HSE06 gives an Au substitutional on Ga in gallium mononitride (GaN) (charge -1, spin 1/2, about C3v symmetry, nucleus: Ga with 4 N at 1.95 to 1.96 Å, 5.19 Å from the atom with the most spin) a ⁶⁹Ga quadrupolar coupling constant CQ of 4.67 MHz, a quadrupolar asymmetry parameter ηQ of 0.00, a Voronoi atomic spin population ρ of 0.001 electrons and a p-projected spin magnetization within the atom's PAW sphere of -0.001 electrons.